At the DFT-r2SCAN level, Si/Ce co-doped orthorhombic Pbcn HfO2 with 3.12% Si and 3.12% Ce on the cation sites (cell and ions relaxed to zero stress, single Hf30SiCeO64 SQS cell) (remark: not checked against measurements) shows a computed E_gap (counting any defect levels) of 2.5 eV.
At the HSE06 on r2SCAN+rVV10 geometries level, Ce-substituted Pca2₁ HfO2, 12.5% of cation sites (Hf28Ce4O64 SQS (one configuration), (111) film strained biaxially by 0%, collective polarization reversal, o-t-o path) shows a computed E_gap (at the transition state) of 4.0 eV.
According to DFT-PBEsol, polar orthorhombic (Pca21) ZrO2 with Ba on 6.25% of the cation sites and compensating vacancies on 3.12% of the O sites (clamped to the polar phase's (111) plane at +2% biaxial strain, in its own lowest orientation, one quasi-random Zr30Ba2O62 cell) (remark: not checked against measurements; the best-oriented polar phase is strongly distorted) has a computed E_gap (counting any defect levels) of 3.6 eV.
According to HSE06 on r2SCAN+rVV10 geometries, La,W-codoped polar orthorhombic Hf0.5Zr0.5O2 (Pca2₁) with 12.5% La and 6.25% W on the cation sites (zero stress, single Hf13Zr13La4W2O64 SQS, homogeneous polarization switching via Pbcm, O ions crossing the cation planes) has a computed E_gap (at the transition state) of 3.5 eV.
At the DFT-r2SCAN level, Na/Sc co-doped rocksalt ZnO with 25% Na and 25% Sc on the cation sites (cell and ions relaxed to zero stress, single Zn24Na12Sc12O48 SQS cell) (remark: the same calculation in HSE06 missed its lab check) shows a computed E_gap (counting any defect levels) of 2.9 eV.
According to HSE06 on r2SCAN+rVV10 geometries, a 6-layer stack of MoS2 in AbA BcB AbA BcB CaC BcB stacking (stacking listed bottom to top, anions in uppercase) (remark: not checked against measurements) has a computed E_gap of 1.5 eV.
According to HSE06 on r2SCAN+rVV10 geometries, an AbbA BccB Ga2SSe homobilayer of GaSe-type layers, sequence S-Ga-Ga-Se / Se-Ga-Ga-S from the bottom up (stacking listed bottom to top, anions in uppercase) (remark: not checked against measurements) has a computed E_gap of 2.7 eV.
At the HSE06 on r2SCAN+rVV10 geometries level, non-polar orthorhombic (Pbcn) HfO2 with La on 12.5% of the cation sites and compensating vacancies on 3.12% of the O sites, with the dopants filling adjacent cation planes in turn, normal to the polar phase's b axis (stress-free, Hf28La4O62 cell) (remark: not checked against measurements) shows a computed E_gap (counting any defect levels) of 5.4 eV.
According to HSE06 on r2SCAN+rVV10 geometries, cubic zinc blende Al0.75Sc0.25N with As replacing 4.17% of the anions (cell and ions relaxed to zero stress, single Al36Sc12N46As2 SQS cell) (remark: this method missed its lab check) has a computed E_gap (counting any defect levels) of 3.0 eV.
According to HSE06 on r2SCAN+rVV10 geometries, Pca2₁ ZrO2 ((011) thin film, 0% epitaxial strain, lowest unconstrained path found for ferroelectric switching of 32 f.u.) has a computed E_gap (at the transition state) of 5.8 eV.
At the HSE06 on r2SCAN+rVV10 geometries level, ZB AlN containing 8.33% zinc and 8.33% germanium (cation basis) (cell and ions relaxed to zero stress, single Al40Zn4Ge4N48 SQS cell) (remark: this method missed its lab check) shows a computed E_gap (counting any defect levels) of 3.4 eV.
At the HSE06 on r2SCAN+rVV10 geometries level, polar o-HfO2 with 6.25% of the cations replaced by Y and 1.56% of the O sites left vacant as compensation (in-plane cell vectors of the polar phase's (001) plane scaled by -2% biaxial strain, own orientation of lowest energy, one special quasi-random Hf30Y2O63 cell) (remark: not checked against measurements) shows a computed E_gap (counting any defect levels) of 5.0 eV.
According to DFT-PBEsol, layered hexagonal (held flat) Zn0.67Mg0.33O with Ca on 4.17% of the cation sites (stress-free, one quasi-random Zn30Mg16Ca2O48 cell) (remark: the same calculation in HSE06 missed its lab check) has a computed E_gap (counting any defect levels) of 1.4 eV.
At the optB86b-vdW level, a bilayer of GaSe-type Ga2SSe (Se-Ga-Ga-S from the bottom) on GaS in AbbA BaaB stacking (sites lettered from the bottom, anions in capitals, strained to a common lattice) (remark: not checked against measurements) shows a computed E_gap of 1.8 eV.
According to DFT-PBEsol, wurtzite-structure ZnS with 33.3% of its cation sites occupied by Ca (cell and ions relaxed to zero stress, single Zn32Ca16S48 SQS cell) (remark: the same calculation in HSE06 missed its lab check) has a computed E_gap (counting any defect levels) of 2.2 eV.
At the HSE06 on r2SCAN+rVV10 geometries level, ZB GaN containing 25% calcium and 12.5% niobium (cation basis) (cell and ions relaxed to zero stress, single Ga30Ca12Nb6N48 SQS cell) (remark: this method missed its lab check) shows a computed E_gap (counting any defect levels) of 2.1 eV.
At the HSE06 on r2SCAN+rVV10 geometries level, polar orthorhombic (Pca21) ZrO2 with N on 3.12% of the anion sites and F on 3.12% of the anion sites (supercell of Zr32O60N2F2, σij = 0 for all components) (remark: not checked against measurements) shows a computed E_gap (counting any defect levels) of 5.2 eV.
At the HSE06 on r2SCAN+rVV10 geometries level, polar o-Hf0.75Zr0.25O2 with 3.12% of the cations replaced by Ba and 1.56% of the O sites left vacant as compensation (at zero stress, one Hf23Zr8BaO63 SQS realization, spatially uniform switching, roles of polar and spacer layers exchanged) (remark: another path to the same state is lower) shows a computed E_gap (at the transition state) of 5.4 eV.
According to optB86b-vdW, a bilayer of SnSSe (Se-Sn-S from the bottom) on ZrS2 in AbC AcB stacking (atomic planes listed from the bottom, A/B/C for anions, layers strained to share one in-plane unit cell) (remark: not checked against measurements) has a computed E_gap of 0.7 eV.
According to DFT-HSE06, Mg,W-codoped polar orthorhombic HfO2 (Pca2₁) with 6.25% Mg and 6.25% W on the cation sites (cell and ions relaxed to zero stress, single Hf28Mg2W2O64 SQS cell) (remark: not checked against measurements) has a computed E_gap (counting any defect levels) of 4.1 eV.
At the r2SCAN+rVV10 level, polar orthorhombic (Pca21) Hf0.5Zr0.5O2 with Ti on 12.5% of the cation sites (clamped to the polar phase's (001) plane at +2% biaxial strain, in its own lowest orientation, one quasi-random Hf14Zr14Ti4O64 cell) (remark: not checked against measurements) shows a computed E_gap (counting any defect levels) of 3.4 eV.
According to DD-PBE0 on r2SCAN+rVV10 geometries, perovskite BaZrO3 with 2 Ga for Zr and 1 O vacancy in 8 formula units (lowest arrangement found, stress-free, space group Amm2) (remark: not checked against measurements; its symmetry isn't settled) has a computed E_gap of 4.7 eV.
According to HSE06 on r2SCAN+rVV10 geometries, a WSe2 multilayer of 6 layers in the AbA BcB AbA CaC BcB CaC stacking order (stacking listed bottom to top, anions in uppercase) (remark: not checked against measurements) has a computed E_gap of 1.6 eV.
At the HSE06 on r2SCAN+rVV10 geometries level, a parallel-aligned GaSe homobilayer with AbbA-BccB stacking order (biaxial strain of +2%, stacking sequence read from the bottom up, capital letters denote anions) (remark: not checked against measurements) shows a computed E_gap of 2.0 eV.